the reaction Al(CH3)F* → Al(CH3)* + F* on Pt(111) by rev-vdW-DF2 → TS Al···F distance (bond cleavage) 3.59 Å, absolute value of the transition-state imaginary frequency, frozen slab 91 cm-1, Q_ads^TS (Bader, net) 0.85 e, ZPE correction to the forward barrier -0.05 eV
normal As-As bond close to the interface between Al2O3 and the As-terminated GaAs(001) surface, 1.0 Å beneath the top (001) surface of GaAs, As-terminated, in contact with Al2O3, interface 1 by TASK (remark: one site in one model; shallow levels aren't counted) → stable charge state q at EF = EV (GaAs) 0.00 e, q (EF at GaAs CBM) -1 e
MoP (space group P-6m2, no. 187), vanadium at an interstitial site by r2SCAN → QTAIM atomic charge q(V) 0.78 e, μ(V) 0 μB, defect relaxation volume 18.0 Å³, shortest vanadium-phosphorus distance 2.18 Å, shortest vanadium-molybdenum distance 2.34 Å
CoCp(CO)2 adsorbed on Co/Si-terminated CoSi(100) precovered with 14.1 Si per nm², simulation cell of 1.56 nm² in the surface plane by rev-vdW-DF2 (remark: this method missed its lab check on clean surfaces; the surface itself rearranges) → Ead (negative = bound) -1.27 eV, ΔΔE_ads vs. clean surface (positive = weaker binding) 0.96 eV
addition OsO4(g) + HF(g) → OsO3(OH)F(g) by transition-state theory with Eckart tunneling on CCSD(T)//ωB97X-D3(BJ) (remark: not checked against measurements; may be far slower at low pressure; its basis overbinds saddles with such heavy atoms, so the barrier is probably too low) → log10 of the high-pressure-limit rate constant (cm³ molecule⁻¹ s⁻¹) at 100 °C -25.7, log10 of the high-pressure-limit rate constant (cm³ molecule⁻¹ s⁻¹) at 200 °C -23.0, log10 of the high-pressure-limit rate constant (cm³ molecule⁻¹ s⁻¹) at 300 °C -21.1, log10 of the high-pressure-limit rate constant (cm³ molecule⁻¹ s⁻¹) at 400 °C -19.8
4H-SiC, complex formed by an Al atom occupying a Si lattice site and a C vacancy, hexagonal (h) Si site and quasicubic (k) C site, spin moment 0 μB (q = -1) and 1 μB (q = -2), metastable at q = -1 by r2SCAN (remark: the spin is unsure; this method missed its lab check) → E(-/2-) - E_VBM 2.56 eV, E_CBM - E(-/2-) 0.05 eV
carbon substituting for oxygen near the interface of amorphous Al2O3 on amorphous InGaZnO4, distance from interface 1 into the amorphous InGaZnO4: 2.8 Å by r2SCAN (remark: one site in one model; shallow levels aren't counted; includes a wider rearrangement of the stack) → most stable charge state over the full EF range of the a-InGaZnO4 bandgap 6 e
wurtzite AlN (space group P63mc), Os on Al's site, charge +3, spin 1, about C3v symmetry, nucleus: Os with 4 N at 1.86 to 1.90 Å, part of the defect and with the most spin by DD-PBE0 on HSE06 geometries (remark: transition-metal guests' couplings missed their lab check; much of the isotropic part may be the PAW potential's error; the PAW potential made test molecules' isotropic parts too large; the orbital term is left out, and may be large; the isotropic part lacks core polarization) → A_iso(¹⁸⁹Os) -261 MHz
wurtzite GaN (space group P6_3mc, no. 186), complex formed by a F atom occupying a N lattice site and a F atom occupying a N lattice site, charge +1, spin 1/2, about C1 symmetry, nucleus: F with 2 Ga at 1.88 to 2.11 Å, part of the defect, 2.91 Å from the atom with the most spin by HSE06 (remark: this charge is never the stable one; in a test radical the isotropic part was over 25% off the all-electron value) → ¹⁹F isotropic hyperfine interaction A_iso 71.2 MHz, ¹⁹F dipolar hyperfine coupling T (A∥ = A_iso + 2T) 29.1 MHz
second intermediate in the aqueous cleavage of the Si-O bond of Si(OH)3-OGe(OH)3 (a cluster model of SiGe's oxide) by HF with HCl, 3 further explicit waters, etchant at 1 mol/L, its parts already together, associative path; at this point: adduct by B3LYP-D4/C-PCM → interatomic distance r(Si-O) for the bond to the departing group 1.900 Å, Si–F bond distance (new bond) 1.680 Å, angle between the newly formed bond and the leaving-group bond 177 °
Ni2Si (space group Pnma, no. 62), solute Hf atoms, chemical potentials bounded by the elemental phases or spontaneous vacancy formation, competing compounds not considered by RPBE on r2SCAN geometries (remark: the same calculation in r2SCAN missed its lab check) → Q (V_Ni mechanism, equilibrium, Ni-rich, from the most stable site) 3.83 eV, equilibrium activation energy for diffusion by the Ni vacancy mechanism, relative to its most stable site (Si-rich limit) 1.75 eV
aqueous cleavage of the Si-O bond of Si(OSi(OH)3)2(OH)-OSi(OH)3 (a cluster model of SiO2) by water (helped by H3PO4), associative alternative to the lowest reaction path identified, at 1 M etchant with 3 more explicit waters by ωB97M-V/C-PCM//B3LYP-D4 (remark: this method missed its lab check) → activation free energy at 25 °C (largest rise from the reactants or any earlier minimum) 91.3 kJ/mol
(111) surface of silicon with one Cl atop every top-layer Si atom, etch step (*Si)2SiCl2 + Cl(g) → (*Si)SiCl3 + *Si• (Cl• breaking the Si-Si back bond; once the site has reacted with 1 Cl2), lateral cell area of 1.15 nm² by HSE06-D3(BJ)//r2SCAN+rVV10 (remark: this method missed its lab check on barriers; an adsorbed atom starts beneath the surface; includes the strain of a crowded layer; semilocal DFT tends to lower or remove radicals' barriers) → E(TS) − E(adsorbed state) 0.46 eV
hydroxylated α-cristobalite SiO2(101) (single silanols, 4.9 OH/nm²), band of the Si-O stretch of OH bonded to Hf and Si (one mode per cell) at the reacting site after the step O-HfBr3* + H2O → O-HfBr2(OH)* + HBr (earlier: HfBr4 binds at O-H and loses Br as HBr), lateral cell size 1.6 nm² by rev-vdW-DF2 (remark: such values missed their lab check in r2SCAN+rVV10; the product may have lower forms) → ω_harm 844 cm-1
amorphous WO3, reaction W-O + H2S → W-SH + H-O of one molecule with one W-O bond, mean over 3 typical bonds by rev-vdW-DF2 on r2SCAN+rVV10 geometries (remark: the same calculation in r2SCAN+rVV10 missed its lab check on reaction energies; a learned potential made the glass; its cells are open ones, with large voids; the search is unsure in glasses with a metal; at some sites the attacked bond doesn't fully break) → E(product) − E(empty glass) − E(free molecule) 0.00 eV
overlayer of Al2O3 on (001)-oriented In0.5Ga0.5As terminated by cations, O atom (bonded to 3 Al at 1.75 to 1.86 Å; 1.6 Å from the defect's centre; 2.2 Å into the amorphous Al2O3 from the interface) at an O vacancy (charge 0; 1.7 Å into the amorphous Al2O3 from the interface) in a stack by PBEsol ΔSCF on HSE06 geometries (remark: atoms' shifts narrowly missed their lab check; one small model of the interface; the alloy is an ordered stand-in; includes a wider rearrangement of the stack; its carriers may lie in a trap of the stack's own) → O 1s XPS peak shift toward higher binding energy from the average position inside the amorphous Al2O3 before the defect is introduced 0.97 eV, O 1s initial-state shift with respect to the average binding energy in the interior of the amorphous Al2O3 without the defect 1.22 eV, total minus initial-state O 1s BE shift, both measured from the mean line inside the amorphous Al2O3 with the defect absent -0.25 eV
amorphous In-Ga-Zn oxide (In:Ga:Zn = 1:4:1), O atom (bonded to 3 Ga at 1.86 to 1.99 Å), defect-free, quenched sample 5 by r2SCAN (remark: such values missed their lab check; a learned potential made the glass) → electric quadrupole coupling constant C_Q of the O-17 nucleus 5.49 MHz, EFG asymmetry parameter η 0.17
hydroxylated m-HfO2(-111) with 2.3 terminal OH, 2.3 bridging OH and 2.3 H2O per nm², surface O atom (bonded to 2 H and Hf; donating an H bond to Cl; 0.2 Å above the adsorbate-free surface's top heavy atom) beside reacted HCl (split into Cl (on Hf) and H (on O)), adsorption density 0.76 nm⁻² by r2SCAN ΔSCF on r2SCAN+rVV10 geometries (remark: its lab check passed, but had no case like this; other products may be lower) → O 1s binding energy (referenced to the vacuum level of the adsorbate-free surface, calibrated to one measured line) 538.57 eV, O 1s relative binding energy (substrate line set to zero) 3.83 eV, O 1s BE shift from the substrate line (initial-state part only) 1.97 eV, core-hole screening contribution to the O 1s BE shift relative to the substrate signal 1.86 eV
the gas-phase ion-pair formation e⁻ + MoCl5(SH) → MoCl5⁻ + SH⁺ + e⁻ by CCSD(T)//ωB97X-D3(BJ) (remark: not checked against measurements; a large triples correction) → thermochemical threshold at 0 K 7.00 eV
monoclinic ZrO2 (space group P2_1/c, no. 14), complex formed by a N atom occupying an O lattice site and a Ti atom occupying a Zr lattice site, charge 0, spin 1/2, on the O site with 3 Zr at a mean 2.09 Å, about C1 symmetry, nucleus: Zr with 6 O at 2.03 to 2.28 Å and 1 N at 2.24 Å, 2.24 Å from the atom with the most spin by DD-PBE0 on HSE06 geometries (remark: hardly checked against measurements for such a metal; this charge is never the stable one; the isotropic part is numerically unsure by about 3 MHz; the isotropic part lacks core polarization) → isotropic component of the ⁹¹Zr hyperfine tensor 7.82 MHz
amorphous SiO2 film with W(110) top and bottom electrodes and 1.8 × 10¹⁴ cm⁻² of extra oxygen, O atom (bonded to 2 Si at 1.62 to 1.65 Å with an angle of 141°; 1.9 Å from the defect's centre; 3.3 Å into the amorphous SiO2 from the electrode's outer plane) at an O vacancy (1.7 Å into the amorphous SiO2 from the electrode's outer plane) in a stack by r2SCAN (remark: one small model of the interface; the stack has a lower, rebuilt form) → ground-state Bader charge of O -1.69 e, screening charge (electrons gained) on the core-hole atom in bands within roughly 1 eV of EF -0.01
excess Ga atom in non-crystalline Ta3N5, EF = (E_VBM + E_CBM)/2 by r2SCAN (remark: not checked against measurements; a learned potential made the glass) → ground-state charge state 3 e
initially bare MgO(100) surface with O replaced by 2 F (0.7 per nm²), recoil ejection of MgF from the surface, kick away from the surface along its normal, on MgF as a whole incl. bridging ligands, 4 Mg-O, 1 Mg-F and 1 F-Mg anchoring bonds, Mg 1.41 Å below the topmost atom, 1.41 nm² cell, 0 K by r2SCAN molecular dynamics (remark: not checked against measurements) → estimated outward translational kinetic energy of emitted MgF far from the surface, given a recoil of 11.98 eV 0.59 eV, estimated outward translational kinetic energy of emitted MgF far from the surface, given a recoil of 13.12 eV 1.83 eV
Fe (space group Im-3m), cleavage through a sheet of Sn on Fe sites in the (100) plane, 3.22 Sn per nm² or 1 per 4 primitive cells of the plane, neutral cell, cut between atomic planes 1.39 Å apart, with Sn on the relaxed surface after cleaving by PBEsol → work function φ (of the face with Sn) 4.2 eV